Computed values

formula; space group; system; theory; γ_surf [J m⁻²]
monoclinic V₂Ti₂CN(100) surface; C2/m, #12; 10.2 Å film; MACE-MPA-0 (machine-learned potential); 2.46